Calculated properties

When rhombohedral CaHfN2 [No. 166] is calculated with DFT-r2SCAN, the volume is 13 Å^3/atom. We ran the study of adsorption in HSE06+D4 (starting from r2SCAN's structures) on the (110) facet of B2 CuPd and found that its adsorption energy ΔE_H calculated with HSE06+D4 is -0.75 eV, its E_ads of CO (HSE06+D4) is -1.91 eV and its HSE06-D4 adsorption energy of H relative to that of CO is 1.15 eV. When Ba15MoP48 [P1] is calculated with r2SCAN+rVV10, the formation energy per atom is -0.7 eV/atom. When H(i) in monoclinic S2TeZn3 [No. 9] is calculated with r2SCAN, against HSE06's band edges, the donor energy level below the bottom of the conduction band is 1.11 eV, the ionisation energy of the defect's deepest level with respect to the closer band edge is 1.11 eV, the defect acceptor level above the valence band edge is 1.46 eV and the E_f(H_i⁺, EF = E_VBM) is 0.69 eV. We ran DFT-r2SCAN on MgIrSn [F-43m] and found that its modulus of rigidity (G) is 38 GPa and its tensile modulus is 102 GPa. When trigonal GeTe2 [No. 164] is calculated with vdW-DF-cx, the volume is 27 Å^3/atom. We ran DFT-r2SCAN on orthorhombic BCo2Fe2Sm [No. 35] (face: (1 0 1)) and found that its area-averaged γ of the equilibrium crystal shape (ECS) is 2.14 J/m2, its flatness of the equilibrium crystal shape is 1.01, its Wulff shape elongation is 1.054, its ECS sphericity is 0.97 and its energy of formation of a 5 nm nanocrystal is 0.028 eV/atom. When monoclinic F6NpTl2 [No. 15] is calculated with DFT-r2SCAN, the modulus of rigidity (G) is 13 GPa and the tensile modulus is 35 GPa. Measurements on CrSi2 (P6222) find a density of 4910 kg/m³ (C40). We ran r2SCAN+rVV10 on C40 CrSi2 and found that its mass per unit volume is 5.19 g cm⁻³, its formation energy with respect to competing phases is 21 meV atom⁻¹ and its crystal binding energy relative to isolated atoms is 4.74 eV/atom. When a neutral In vacancy in InAlTe2 [I4/mcm] (In-rich) is calculated with DFT-r2SCAN, the formation enthalpy is 0.3 eV. When the (100) facet of cubic CaCu4Mg [No. 216] is calculated with DFT-r2SCAN, the workfunction is 3.7 eV. When hexagonal Co3Ni2Y [No. 191] is calculated with DFT-r2SCAN, the largest local moment is 1.87 Bohr magnetons, the volume magnetization μ0M is 0.82 T, the absolute DOS spin polarization at EF is 68 % and the E(lowest non-FM order) − E(FM) is 26 meV per magnetic atom.